K2W3Mo3Te6 (P-6) by HSE06 under pressure (with r2SCAN+rVV10's cells and pressures) → least direct HSE06 gap's slope with the logarithm of the volume 0.06 eV